formula	symmetry	method	result
Y3PdIn3Si2	#189	r²SCAN	mean interband ε″ (800–2500 nm) 20
MgNbRu2	#225	r²SCAN	bulk modulus K 203 GPa
ordered Sr0.5Ca0.5I2	#10	r2SCAN+rVV10	mh* (DOS) 1.1 m_e; VB effective density of states at 300 K 3e+19 per cm³; energy offset between the first and second valence bands 0.21 eV
Chevrel-phase YMo6S8	-	r²SCAN	ρλ figure of merit along the worst transport axis 97.7 ×10⁻¹⁶ Ω m²